RPBE gives tantalum diffusion along the (101̄3)[12̄10] symmetric tilt grain boundary in hexagonal close-packed ruthenium (remark: the same calculation in r2SCAN missed its lab check) a segregation energy from the energetically most favorable site in bulk ruthenium (negative if exothermic) of -0.54 eV.